DFT results

formula  space group  theory  result
orthorhombic Cl5Cu2Fr2  Imma, #74  r2SCAN+rVV10  avg. Bader charge (Fr) 0.87 e; avg. Bader charge (Cu) 0.83 e; avg. Bader charge (Cl) -0.68 e
monoclinic ordered RhSn0.5Si0.5  P21/c, #14  DFT (r2SCAN)  avg. Bader charge (Rh) -0.78 e; avg. Bader charge (Sn) 0.68 e; avg. Bader charge (Si) 0.88 e
YAg8In3  P3m1  DFT (r2SCAN)  avg. Bader charge (Y) 1.71 e; avg. Bader charge (Ag) -0.28 e; avg. Bader charge (In) 0.16 e
orthorhombic Na2NpO5Rb  Immm, #71  DFT (r2SCAN)  avg. Bader charge (Rb) 0.87 e; avg. Bader charge (Na) 0.89 e; avg. Bader charge (Np) 2.88 e; avg. Bader charge (O) -1.10 e